1. CaTeO4 [P6_222, #180]: MACE-MPA-0 (machine-learned potential) elastic stiffness c44 7.31 GPa, νH 0.352, polycrystalline P-wave velocity 4.732 km/s, aggregate shear-wave velocity VS 2.258 km/s, Debye temperature (elastic) 283.3 K